At the PET-OMat-S (machine-learned potential) level, La2CuSbS5 [Ima2] shows a ΔHf of -1.32 eV atom⁻¹.